Simulation summary

bare silicon (100) with p(2×2) dimer buckling, one impact of a neutral 50 eV Ar atom, θ = 0° from the surface normal, impact parameter b = 1.79 Å (Si, top layer) and 0.84 Å (Si, depth 1.4 Å), T_slab = 0 K, depth = 0 at the topmost host atom, negative above by r2SCAN molecular dynamics (remark: one trajectory, not a mean) -> projectile dNN (t = 0.8 fs) 3.77 Å, projectile dNN (t = 5 fs) 3.21 Å, projectile dNN (t = 9.2 fs) 2.70 Å, projectile dNN (t = 13.4 fs) 2.28 Å, projectile dNN (t = 17.8 fs) 2.00 Å, projectile dNN (t = 22.3 fs) 1.79 Å
bare Cu(111), one impact of a neutral 25 eV O atom, incident along the normal, aimed at a point 0.1 Å from the highest Cu atom, on a line that passes 0.10 Å from Cu at the top and 1.36 Å from Cu 2.1 Å below the top, slab at 0 K, depths below the host's highest atom, negative above it by r2SCAN molecular dynamics (remark: one trajectory, not a mean) -> projectile dNN (t = 0.5 fs) 2.91 Å, projectile dNN (t = 4.1 fs) 2.28 Å, projectile dNN (t = 7.6 fs) 1.65 Å, projectile dNN (t = 12.2 fs) 1.05 Å, projectile dNN (t = 13.5 fs) 1.15 Å, projectile dNN (t = 19.1 fs) 2.15 Å
clean (100)-oriented tungsten surface, one impact of a neutral 15 eV He atom, incidence: normal, impact parameters: 1.46 Å and 1.59 Å (two first-layer W atoms), slab temperature: 0 K, depth origin: topmost host atom, positive downward by r2SCAN molecular dynamics (remark: one trajectory, not a mean) -> projectile dNN (t = 17.8 fs) 1.21 Å, projectile dNN (t = 18.4 fs) 1.23 Å, projectile dNN (t = 37 fs) 1.54 Å, projectile dNN (t = 56.4 fs) 1.51 Å, projectile dNN (t = 70.9 fs) 1.87 Å, projectile dNN (t = 84.9 fs) 3.53 Å
clean (111)-oriented platinum surface, one impact of a neutral 4 eV Xe atom, 45° off-normal incidence, aimed along a line 1.59 Å from one top-layer Pt atom and 1.69 Å from another, substrate temperature 0 K, depths relative to the highest substrate atom, negative above it by r2SCAN molecular dynamics (remark: one trajectory, not a mean) -> projectile dNN (t = 143.3 fs) 2.36 Å, projectile dNN (t = 173.3 fs) 2.59 Å, projectile dNN (t = 245.3 fs) 3.15 Å, projectile dNN (t = 281.3 fs) 3.41 Å, projectile dNN (t = 317.3 fs) 3.76 Å, projectile dNN (t = 389.3 fs) 4.51 Å
(0001) face of graphite, one impact of a neutral 14 eV Ar atom, 45° off-normal incidence, aimed along a line 1.90 Å from one top-layer C atom and 0.92 Å from another, substrate temperature 0 K, depths relative to the highest substrate atom, negative above it by r2SCAN molecular dynamics (remark: one trajectory, not a mean) -> projectile dNN (t = 58.6 fs) 2.51 Å, projectile dNN (t = 70.8 fs) 2.77 Å, projectile dNN (t = 82.8 fs) 3.25 Å, projectile dNN (t = 94.8 fs) 3.52 Å, projectile dNN (t = 106.8 fs) 3.72 Å
fluorinated m-HfO2(-111) (18.3 F/nm²), one impact of a neutral 35 eV Ar atom, incident along the normal, aimed at a point 0.1 Å from the middle of the widest gap between the top atoms, on a line that passes 1.73 Å from F 1.0 Å above the top and 1.85 Å from F 0.3 Å above the top, slab at 0 K, depths below the host's highest atom, negative above it by r2SCAN molecular dynamics (remark: one trajectory, not a mean) -> projectile dNN (t = 1 fs) 3.41 Å, projectile dNN (t = 6 fs) 2.87 Å, projectile dNN (t = 11 fs) 2.39 Å, projectile dNN (t = 16.1 fs) 2.04 Å, projectile dNN (t = 21.5 fs) 1.84 Å, projectile dNN (t = 26.7 fs) 1.53 Å
rearranged amorphous Si3N4 with NH2 and NH groups, one impact of a neutral 15 eV Ar atom, perpendicular impact on a slab at 0 K, lateral offsets of 1.12 Å from N lying 4.2 Å below the uppermost host atom and 0.41 Å from Si lying 5.2 Å below it, depth negative above that atom by r2SCAN molecular dynamics (remark: one trajectory, not a mean; a learned potential made the glass) -> projectile dNN (t = 47.8 fs) 2.01 Å, projectile dNN (t = 50.8 fs) 1.99 Å, projectile dNN (t = 95.8 fs) 2.32 Å, projectile dNN (t = 157.3 fs) 2.11 Å, projectile dNN (t = 194.8 fs) 2.33 Å, projectile dNN (t = 245.8 fs) 3.03 Å
monolayer of MoS2, one impact of a neutral 35 eV Ar atom, incident along the normal, aimed at a point 0.1 Å from the middle of the widest gap between the top atoms, on a line that passes 1.73 Å from S at the top and 1.87 Å from S at the top, slab at 0 K, depths below the host's highest atom, negative above it by r2SCAN molecular dynamics (remark: one trajectory, not a mean) -> projectile dNN (t = 1 fs) 3.70 Å, projectile dNN (t = 6 fs) 3.14 Å, projectile dNN (t = 11 fs) 2.63 Å, projectile dNN (t = 16.2 fs) 2.21 Å, projectile dNN (t = 21.9 fs) 1.96 Å, projectile dNN (t = 28.8 fs) 2.02 Å